Calculated properties

Calculations on Cu2In2TiS4 [P42/mcm] with HSE06 yield a computed bandgap energy of 1.5 eV. Calculations on NaWF4 [C2/c] with r2SCAN yield a magnetic moment of 0.0 μ_B/atom. Calculations on Hg3CrO2F6 [R-3m] with r²SCAN+U+rVV10 fit to orders, mean field yield a mean-field estimate of the Curie point from Jij fitted to spin-configuration energies of 27 K. With r²SCAN+rVV10, we obtain for Cr2Te2I [Pnma] a ΔEf of -0.4 eV atom⁻¹. With r²SCAN+rVV10, we obtain for NaNb2S4 [P3m1] (remark: the magnetic order is undecided) a magnetic moment of 0.0 μ_B/atom. Calculations on SrCu2FeO4 [P42/mmc] with r²SCAN+U yield an average volume per atom of 12 Å3/atom. With r²SCAN+rVV10, we obtain for PoTe2 [P-3m1] an average volume per atom of 35 Å3/atom. Calculations on AlMoF6 [Fm-3m] with r2SCAN yield a largest local moment of 1.73 μB, a magnetic polarization J of 0.00 T and a FM stabilisation energy against the most favourable competing order of -2 meV per magnetic atom. With r2SCAN, we obtain for Sr3Ir2O9 [Cm] a computed bandgap energy of 0.7 eV. With PBE, we obtain for LiCuFeF6 [P42nm] a calculated density of 3.87 g/cm3, an energy above the lowest-energy combination of other phases of 27 meV per atom, a crystal binding energy relative to isolated atoms of 4.00 eV atom⁻¹ and an electronic DOS g(EF) of 0.38 per eV per atom. With r2SCAN, we obtain for RbBeF3 [P212121] a calculated density of 3.11 g/cm3, an energy above the lowest-energy combination of other phases of -2 meV per atom and a crystal binding energy relative to isolated atoms of 4.82 eV atom⁻¹. With r²SCAN+rVV10, we obtain for Hf2As4O13F2 [C2] a ΔEf of -2.2 eV atom⁻¹. Calculations on Nb6Si2B [P-62m] with r2SCAN yield a ΔEf of -0.5 eV atom⁻¹. Calculations on K2NiF4-type Rb2ZnF4 [I4/mmm] with r²SCAN+rVV10 yield an average volume per atom of 16 Å3/atom. With r2SCAN, we obtain for YSbOSe2 [C2/m] a computed bandgap energy of 0.3 eV. Calculations on Li7Ni2N3 [P6/mmm] with r2SCAN yield a magnetic moment of 0.0 μ_B/atom.